With r2SCAN, we obtain for YIn3N4 (Cm) an atomic volume of 16.2 Å³/atom. With r²SCAN (on a learned potential's structures, which DFT didn't relax again where its forces were small, with any size correction from that potential's own relaxations), we obtain for Tm2MoO6 (C2/c) (remark: here with no correction for the supercell's size) an E_m (Cu_i, lowest-barrier path) of 1.255 eV. With r2SCAN, we obtain for the (301) surface of Rb8Na16Sb7AsSe32 (I-42m) (remark: perhaps lowered by a distortion) a surface energy γ of 0.30 J/m^2. Calculations on Au5ZnGa (Cmcm) with r2SCAN yield a heat of formation of -0.13 eV atom⁻¹.